DFT results

| compound | space group | system | method | remark | result | experimental value |
|---|---|---|---|---|---|---|
| tetragonal CaLa2Pd2 | P4/mbm | v_{Ca}⁰ center, 30-atom simulation cell, with respect to the elemental phases | TM | doubtful: it includes the strain energy of another functional's geometry | formation energy 1.45 eV | - |
| hexagonal La2Cu3Si | P63/mmc | - | LDA | - | density of states within about 0.4 eV of the Fermi level 0.462 states/eV per atom | - |
| tetragonal HfRuNiSi2 | I-4m2 | Ru_{Hf}⁰ center, 25-atom simulation cell, with respect to the elemental phases | BLYP | doubtful: it includes the strain energy of another functional's geometry | formation energy 2.31 eV | - |
| Ti4FePd3 | P4/mmm | - | PET-OMat-S (machine-learned potential) | - | lowest optical phonon at the zone centre (negative if imaginary) 51.44 cm⁻¹ | - |
| Pd2TeSe2S | P21 | - | PBEsol | - | volume 21.0 Å³ per atom | - |
| orthorhombic In2Al | Fddd | Al_{i}⁰ center, 36-atom supercell | HSE06 | - | density of states within about 0.4 eV of the Fermi level 0.382 states/eV per atom | - |
| tetragonal CoIr3In8 | P422 | - | MACE-MPA-0 (machine-learned potential) | - | formation energy -0.13 eV per atom | - |
| PtAu3 | P-6m2 | (11-20) surface, 8.4 Å film | PBEsol | doubtful | density of states within about 0.2 eV of the Fermi level 0.440 states/eV per atom | - |
| Ba2ZnNSb | P21/m | - | r2SCANh | - | calculated band gap 1.13 eV | - |
| WMoSTe3 | P21/m | - | GLLB-SC | - | calculated band gap 1.07 eV | - |
| cubic VCo3(111) slab | Pm-3m | 4.0 Å thick layer | r2SCAN | doubtful | calculated band gap 0.00 eV | - |
| monoclinic Si4CSn2Ge | Cm | - | LDA | - | density of states within about 0.4 eV of the Fermi level 0.190 states/eV per atom | - |
| orthorhombic Rh2Sn(110) slab | Pnma | 5.0 Å thick layer | PBEsol | - | work function 4.64 eV | - |
| Zr2Pt3NiSi4 | P-4m2 | Zn substituting for Ni, 1 in 4 | HSE06 | - | substitution energy 0.97 eV | - |
| tetragonal YV2Al4(101) slab | I4/mmm | 4.1 Å thick layer | r2SCAN | - | work function 4.64 eV | - |
| α-NiMoO4 | C2/m | - | r2SCAN+rVV10 | - | formation energy -1.86 eV per atom | formation enthalpy = -251.3 kcal/mol (298 K) |
| cubic In3Sn | Pm-3m | C_{i}⁰ center, 32-atom host supercell, In-rich regime | PBEsol | doubtful | formation energy 2.76 eV | - |
| monoclinic Cd2HgSe2Te | Cm | Sb_{Se} center (next to 2 Cd and 2 Hg), sublattice concentration 1/12 | vdW-DF2 | - | calculated gap between filled and empty levels 0.000 eV | - |
| trigonal Ca2MgAg3 | P-3m1 | - | r2SCAN+rVV10 | - | volume 22.4 Å³ per atom | - |
| La3Ir | - | (100)-oriented film, film thickness ~11 Å | PBEsol | - | work function 3.02 eV | - |
| tetragonal SrScPd2Al(100) slab | I-4m2 | 6.4 Å thick layer | HSE12s+SOC | - | calculated band gap 0.00 eV | - |
| ilmenite cadmium metastannate | - | P_{Sn} center, sublattice concentration 1/8 | MGGAC | - | calculated widest gap near the Fermi level 1.945 eV; calculated gap between filled and empty levels 0.000 eV | undoped CdSnO3 (ilmenite, R-3): band gap = 3.07 eV |
| trigonal LiRaFeF6 | P312 | - | r2SCAN | doubtful | hole mass (harmonic mean over directions) 5.785 m_e | - |
| monoclinic Hf2PtSe3Te3 | Cm | free-standing 2D crystal, number of layers: 2 | rVV10 | - | ionization potential 5.02 eV | - |